{"compound": "ZrI2Cl", "space_group": "Amm2, No. 38", "method": "BEEF-vdW", "computed largest gap near EF [eV]": 0.649, "computed ε(lowest unoccupied) − ε(highest occupied) [eV]": 0.159}
{"compound": "ZnPdBaSb2", "space_group": "Cmme, No. 67", "system": "substitutional lead on the antimony site (Pb(Sb)) (4-fold site), on 1 of 12 sublattice sites", "method": "HSE06", "DOS within ~0.4 eV of EF [states/eV per atom]": 0.219}
{"compound": "PtMo2Ti3", "space_group": "Cmmm, No. 65", "system": "(010)-oriented surface, t_film = 6.6 Å", "method": "PBEsol", "specific surface energy [J/m2]": 2.4}
{"compound": "HfSbTe4", "space_group": "C2/m, No. 12", "system": "atomically thin sheet, 1-layer", "method": "optB86b-vdW", "DOS within ~0.2 eV of EF [states/eV per atom]": 0.411}
{"compound": "beta-HgS", "space_group": "F-43m", "system": "Ag substituting for Hg, 1 in 27", "method": "r2SCAN+D3(BJ)", "remark": "doubtful", "total spin magnetic moment of the cell [μB]": 0.000, "max. atomic spin moment ms [μB]": 0.000}
{"compound": "Zn4ScLa5", "system": "slab cut parallel to the (110) plane, ~8 Å thick", "method": "r2SCAN", "WF [eV]": 3.1}
{"compound": "CoTeBr", "space_group": "Pmmn, No. 59", "method": "vdW-DF", "remark": "doubtful: it includes the strain energy of another functional's geometry", "formation enthalpy [eV per atom]": -0.2}
{"compound": "Ba2SrS3", "space_group": "P-3m1", "system": "(10-10) surface, 11.4 Å film", "method": "HLE17", "conduction band minimum below the vacuum level [eV]": 2.5}